Calculations on a neutral B interstitial defect (B_{i}) in rock-salt HfC [No. 225] (supercell of 32 atoms) with TPSS yield a density of states within about 0.4 eV of the Fermi level of 0.184 states/eV per atom.
With DFT (LDA), we obtain for the (11-20) surface of TaCu [R-3m] (9.8 Å film) (remark: doubtful: it includes the strain energy of another functional's geometry) a surface energy of 2.1 J/m2.
With DFT-PBE, we obtain for Ba4HfZrSn2O12 [No. 139] a density of 6.992 g/cm³, a mean distance to the nearest neighbour of 2.264 Å, a lattice constant a of 5.956 Å, a lattice constant c of 16.71 Å, a mean distance from Zr to its 6 nearest neighbours of 2.110 Å and a mean distance from Hf to its 6 nearest neighbours of 2.099 Å.
With MACE-MPA-0 (machine-learned potential), we obtain for β-LiPb(110) (12.4 Å thin film) a surface energy of 0.4 J/m2.
Calculations on Zn4S3Te [No. 38] with PET-MAD-S 1.6 (machine-learned potential) yield a bulk modulus of 66 GPa.
Calculations on a neutral H interstitial defect (H_{i}) in TaNb2C3 [No. 10] (24-atom supercell, elemental reference states) with DFT-PBEsol yield a formation energy of 1.7 eV.
With DFT-PBE, we obtain for Al2SiO5(001) [No. 63] (4.5 Å thin film) (remark: doubtful: it includes the strain energy of another functional's geometry) a surface energy of 1.8 J/m2.
With DFT-PBE, we obtain for Co substituting for Ni (16-fold site) in ZrNi5 [F-43m] (1 in 20) (remark: doubtful) a density of states within about 0.4 eV of the Fermi level of 1.043 states/eV per atom, a spin polarisation near the Fermi level of -22.49 % and a net spin moment of the cell of 3.426 μB.
With DFT-PBE, we obtain for a (100) film of Ta4NbC5 (about 9 Å thick ({211} on the underlying cubic axes), with Hf for the outermost Ta) a work function of 3.7 eV.
Calculations on NaLiI6O16 [P-4] with AM05 yield a mean electron effective mass of 1.03 m_e.
Calculations on w-BN(11-20) [No. 186] (6.4 Å thin film) with MACE-MPA-0 (machine-learned potential) yield a surface energy of 2.8 J/m2.
Calculations on a 2D form of Si3H with DFT-PBEsol yield an ionization energy of 4.6 eV.
Calculations on a neutral Mo vacancy (V_{Mo}) (next to 6 Te) in MoSeTe [No. 187] (24-atom supercell, elemental reference states) with DFT (LDA) yield a formation energy of 2.7 eV.
Calculations on TiPtGe2(010) [No. 26] (19.4 Å thin film) with DFT-PBE yield a work function of 4.8 eV.
With DFT-PBE, we obtain for α-Sn(001) [No. 227] (H-capped slab of thickness 16.3 Å) (remark: doubtful: the gap is so narrow that the bands may be crossed or inverted) a computed smallest direct gap of 0.080 eV. In experiments on bulk Sn (α (gray tin), Fd-3m), the band gap is 0.0 eV (zero-gap).
Calculations on Nb2CN(11-20) [No. 156] (8.1 Å thin film) with DFT-PBE yield a density of states within about 0.2 eV of the Fermi level of 0.523 states/eV per atom.